Calculated properties

PBEsol gives tetragonal HfZr2NbO8 (P-4m2, No. 115) (-2% (110) biaxial strain) a unit-cell edge length a of 3.547 Å, a lattice parameter c of 10.02 Å, a mass density of 7.669 g/cm^3, an avg. NN distance rNN of 2.063 Å, a minimum first-shell distance around Zr of 2.072 Å and a maximum distance from Zr to its first-shell neighbors of 2.074 Å.